Calculated properties

Mg3Pd4Al7 (C2/m, #12) | DFT-r2SCAN | G 24.6 GPa | Young's modulus E 68.2 GPa | Poisson coefficient 0.39 | density ρ 4.81 g/cm^3 | hydrostatic bulk modulus 99.9 GPa | universal anisotropy 2.0
PaON (Pnma, #62) | DFT-r2SCAN | mean atomic volume 13.2 A^3/atom
Ti2Fe3Zn (P6_3/mmc, #194) | DFT-r2SCAN | CIELAB lightness L* 81 | CIELAB a* (+ red, − green) -1 | b* value 1 | colour coordinate C* (CIELAB) 2
KNa2AsBr6 (R3) | DFT-HSE06 | calculated min. direct gap 4.09 eV | calculated SOC-corrected band gap 3.92 eV | calculated min. direct gap (incl. SOC) 3.92 eV